Computed values

We ran rev-vdW-DF2 on SiH4 adsorbed on Ni/Si-terminated NiSi(111) precovered with 0.6 iPr-dad per nm² (1.54 nm² cell, iPr-dad: 1,4-diisopropyl-1,4-diazabutadiene) and found that its sum of net atomic Bader charges over the adsorbate is -0.04 e, its change in work function due to adsorption is 0.02 eV and its highest harmonic vibrational frequency of the adsorbate is 2175 1/cm.
When the C(CH2CH3)(O)CHCHCHCHCH ring adsorbed on Mo(321) is calculated with rev-vdW-DF2, the sum of net atomic Bader charges over the adsorbate is -1.55 e, the ΔWF on adsorption, 1.11 nm² per adsorbate is -0.57 eV and the highest harmonic vibrational frequency of the adsorbate is 3044 1/cm.